Computed values

[r2SCAN] InGaZnO₄ in a low-density amorphous state at 4.75 g/cm³, In atom (with a share of the trapped electrons; neighbours O at 2.10, 2.26, 2.31, 2.42 and 2.53 Å; nearest metal Zn at 2.70 Å; 2.94 Å from the defect) at interstitial H (charge -1; as a hydroxyl; nearest metals Zn at 2.5 Å, In at 2.9 Å, Ga at 3.3 Å, Ga at 3.4 Å and Zn at 3.6 Å) (remark: not checked against measurements; a learned potential made the glass; it may ionize in a larger cell; metals trap two of the electrons, and in HSE06 such forms are almost never as stable as charge +1; without the cell's charged background, about 0.2 eV higher per unit of positive charge; with the core hole its sign may differ): initial-state In 1s binding-energy shift (relative to its element's mean in the defect-free film) = -0.05 eV, initial-state In 1s binding-energy shift (relative to the same atom without the defect) = -0.09 eV
[r2SCAN] a-InZnO (In:Zn = 1:3), In atom (bonded to 5 O; 3.66 Å from the defect) at an O vacancy holding two H (charge 0; as two H on metals; the missing O was bonded to 1 In and 3 Zn; nearest metals Zn at 2.1 Å, Zn at 2.1 Å, Zn at 2.3 Å, In at 2.3 Å and Zn at 3.2 Å) (remark: not checked against measurements; a learned potential made the glass; with the core hole its sign may differ): initial-state In 1s binding-energy shift (relative to its element's mean in the defect-free film) = 0.13 eV, initial-state In 1s binding-energy shift (relative to the same atom without the defect) = 0.07 eV
[r2SCAN] amorphous InGaZnO_x (In/Ga/Zn molar ratio 3/1/2), In atom (bonded to 4 O and 1 H; to 5 O without the defect; 2.02 Å from the defect) at an O vacancy holding two H (charge 0; as two H on metals; the missing O was bonded to 4 In; nearest metals In at 1.9 Å, In at 2.2 Å, In at 2.4 Å, In at 2.4 Å and Ga at 3.4 Å) (remark: not checked against measurements; a learned potential made the glass; with the core hole its sign may differ): initial-state In 1s binding-energy shift (relative to its element's mean in the defect-free film) = 0.70 eV, initial-state In 1s binding-energy shift (relative to the same atom without the defect) = 0.29 eV
[r2SCAN] amorphous In-Ga-Zn oxide (In:Ga:Zn = 4:1:1), In atom (with a share of the trapped electrons; neighbours O at 2.10, 2.22, 2.28 and 2.31 Å; nearest metal Ga at 2.90 Å; 1.8 Å from the defect) at an O vacancy (charge 0; the missing O was bonded to 3 In and 1 Ga; nearest metals Ga at 1.5 Å, In at 1.8 Å, In at 2.3 Å, In at 2.8 Å and In at 3.8 Å) (remark: not checked against measurements; a learned potential made the glass; with the core hole its sign may differ): initial-state In 1s binding-energy shift (relative to its element's mean in the defect-free film) = 0.53 eV, initial-state In 1s binding-energy shift (relative to the same atom without the defect) = 0.27 eV
[r2SCAN] amorphous In-Ga-Zn oxide (In:Ga:Zn = 5:1:6), In atom (bonded to 6 O; to 5 O without the defect; 2.56 Å from the defect) at interstitial H (charge -1; as a hydroxyl; nearest metals Zn at 2.4 Å, Zn at 2.5 Å, In at 2.6 Å, In at 2.6 Å and In at 3.1 Å) (remark: not checked against measurements; a learned potential made the glass; it may ionize in a larger cell; metals trap two of the electrons, and in HSE06 such forms are almost never as stable as charge +1; includes a lasting rearrangement of the glass; without the cell's charged background, about 0.2 eV higher per unit of positive charge; with the core hole its sign may differ): initial-state In 1s binding-energy shift (relative to its element's mean in the defect-free film) = 0.29 eV, initial-state In 1s binding-energy shift (relative to the same atom without the defect) = 0.18 eV
[r2SCAN] amorphous InGaZnO_x (In/Ga/Zn molar ratio 4/2/3), In atom (bonded to 5 O; to 6 O without the defect; 2.38 Å from the defect) at an O vacancy (charge 0; the missing O was bonded to 4 In; nearest metals In at 2.2 Å, In at 2.2 Å, In at 2.4 Å, In at 2.4 Å and In at 3.1 Å) (remark: not checked against measurements; a learned potential made the glass; with the core hole its sign may differ): initial-state In 1s binding-energy shift (relative to its element's mean in the defect-free film) = 0.35 eV, initial-state In 1s binding-energy shift (relative to the same atom without the defect) = 0.59 eV
[r2SCAN] a-InGaO (In:Ga = 1:1), In atom (bonded to 5 O and 1 H; to 6 O without the defect; 2.01 Å from the defect) at an O vacancy holding two H (charge +2; as one H on metal and a hydroxyl; the missing O was bonded to 1 In and 2 Ga; nearest metals Ga at 1.6 Å, In at 2.1 Å, Ga at 2.7 Å, Ga at 3.0 Å and In at 3.2 Å) (remark: not checked against measurements; a learned potential made the glass; without the cell's charged background, about 0.2 eV higher per unit of positive charge; with the core hole its sign may differ): initial-state In 1s binding-energy shift (relative to its element's mean in the defect-free film) = 0.34 eV, initial-state In 1s binding-energy shift (relative to the same atom without the defect) = 0.43 eV
[r2SCAN] amorphous InGaZnO_x (In/Ga/Zn molar ratio 2/2/1), In atom (bonded to 5 O; 3.44 Å from the defect) at interstitial H (charge -1; as H on metal; nearest metals In at 1.9 Å, In at 1.9 Å, Zn at 3.0 Å, Ga at 3.3 Å and In at 3.4 Å) (remark: not checked against measurements; a learned potential made the glass; usually not the lowest form at this charge; without the cell's charged background, about 0.2 eV higher per unit of positive charge; with the core hole its sign may differ): initial-state In 1s binding-energy shift (relative to its element's mean in the defect-free film) = -0.41 eV, initial-state In 1s binding-energy shift (relative to the same atom without the defect) = -0.06 eV
[r2SCAN] a-InGaO (In:Ga = 3:1), In atom (with a share of the trapped electrons; neighbours O at 2.05, 2.19, 2.28 and 2.57 Å; nearest metal Ga at 2.56 Å; 3.24 Å from the defect) at interstitial H (charge -1; as a hydroxyl; nearest metals In at 2.7 Å, In at 2.7 Å, In at 2.7 Å, Ga at 2.8 Å and In at 3.2 Å) (remark: not checked against measurements; a learned potential made the glass; metals trap two of the electrons, and in HSE06 such forms are almost never as stable as charge +1; includes a lasting rearrangement of the glass; without the cell's charged background, about 0.2 eV higher per unit of positive charge; with the core hole its sign may differ): initial-state In 1s binding-energy shift (relative to its element's mean in the defect-free film) = 0.14 eV, initial-state In 1s binding-energy shift (relative to the same atom without the defect) = 0.05 eV
[r2SCAN] glassy In₂O₃, In atom (bonded to 6 O; 3.37 Å from the defect) at interstitial H (charge +1; as a hydroxyl; nearest metals In at 2.7 Å, In at 2.7 Å, In at 2.7 Å, In at 2.8 Å and In at 2.9 Å) (remark: not checked against measurements; a learned potential made the glass; without the cell's charged background, about 0.2 eV higher per unit of positive charge; with the core hole its sign may differ): initial-state In 1s binding-energy shift (relative to its element's mean in the defect-free film) = 0.05 eV, initial-state In 1s binding-energy shift (relative to the same atom without the defect) = 0.08 eV
[r2SCAN] amorphous InGaZnO_x (In/Ga/Zn molar ratio 3/1/1), In atom (bonded to 6 O; 2.91 Å from the defect) at interstitial H (charge +1; as a hydroxyl; nearest metals In at 2.5 Å, Ga at 2.6 Å, In at 2.7 Å, In at 2.7 Å and In at 2.8 Å) (remark: not checked against measurements; a learned potential made the glass; without the cell's charged background, about 0.2 eV higher per unit of positive charge; with the core hole its sign may differ): initial-state In 1s binding-energy shift (relative to its element's mean in the defect-free film) = 0.04 eV, initial-state In 1s binding-energy shift (relative to the same atom without the defect) = 0.17 eV
[r2SCAN] amorphous InGaZnO_x (In/Ga/Zn molar ratio 10/1/1), In atom (bonded to 6 O; to 5 O without the defect; 2.58 Å from the defect) at interstitial H (charge +1; as a hydroxyl; nearest metals In at 2.5 Å, In at 2.6 Å, In at 2.6 Å, In at 2.9 Å and In at 3.1 Å) (remark: not checked against measurements; a learned potential made the glass; without the cell's charged background, about 0.2 eV higher per unit of positive charge; with the core hole its sign may differ): initial-state In 1s binding-energy shift (relative to its element's mean in the defect-free film) = 0.37 eV, initial-state In 1s binding-energy shift (relative to the same atom without the defect) = 0.00 eV